Simulation summary

When one impact of a neutral 25 eV Ar atom on Si(111)–OH (0° incidence, aim 0.1 Å from the highest Si atom, line of flight 0.70 Å from H at +2.1 Å and 0.18 Å from O at +1.7 Å relative to the top, T_slab = 0 K) is calculated with r2SCAN molecular dynamics (remark: one trajectory, not a mean), the greatest recoil energy of any of the slab's H atoms is 1.58 eV.